Simulation summary

- cubic Mg4RhPt6Si6 (Im-3m): r2SCAN formation energy -0.8 eV/atom
- Na4RuSi (P4/nmm): r2SCAN formation energy -0.2 eV/atom